## MnPd<sub>2</sub>Zn<sub>3</sub> (Pmmm)
DFT (r2SCAN) results
maximum atomic magnetic moment μ<sub>max</sub>: 3.78 Bohr magnetons
saturation magnetisation μ_0M_s: 0.52 T
absolute DOS spin polarization at E<sub>F</sub>: 28 %

## Ca2AuRuO6 (Imma)
LAK results
ρ<sub>calc</sub>: 5.87 g cm⁻³

## GaTiSbO<sub>6</sub> (P-42<sub>1</sub>m)
r2SCANh results
magnetic moment: 0.00 μB/atom

## YNiZn4 (Cmmm)
DFT (r2SCAN) results
ρ<sub>calc</sub>: 7.15 g cm⁻³
ΔE vs. competing phases: 21 meV per atom
cohesive energy E<sub>c</sub>: 2.81 eV per atom
electronic density of states at the Fermi level N(E<sub>F</sub>): 0.48 per eV per atom